Calculated properties

Within r2SCAN on HSE06 geometries, P on C's site next to interstitial H in 4H-SiC (P63mc) (4H polytype, charge +1, spin 1/2, on the hexagonal site of C, about Cs symmetry) (remark: this charge is never the stable one) is found to have an integrated spin density summed over all C sites of 0.25 electrons, an integrated spin density summed over all H sites of 0.36 electrons, an integrated spin density summed over all P sites of 0.10 electrons and an integrated spin density summed over all Si sites of 0.28 electrons.